Ga2AlP3 [I-4m2, tetragonal], +0.75% isotropic strain within the (001) plane
functional: WC
atomic volume: 21 Å³/atom

MoCo [Pmma, orthorhombic]
functional: mBEEF
atomic volume: 12 Å³/atom